Compound & System & Functional & Remark & ΔE$_B$(Zn 1s, initial state) with respect to the pristine-film Zn average [eV] & Zn 1s binding energy shift in the initial-state approximation, relative to the same atom without the defect [eV] \\
\hline
amorphous InGaZnO$_4$ with a low mass density of 5.24 g cm⁻³ & Zn atom (bonded to 4 O; 3.20 Å from the defect) at an O vacancy (charge +2; the missing O was bonded to 1 In, 1 Ga and 1 Zn; nearest metals In at 2.2 Å, Zn at 2.7 Å, Ga at 2.8 Å, Zn at 3.0 Å and Zn at 3.2 Å) & DFT-r2SCAN & not checked against measurements; a learned potential made the glass; without the cell's charged background, about 0.2 eV higher per unit of positive charge; with the core hole its sign may differ & -0.14 & 0.01 \\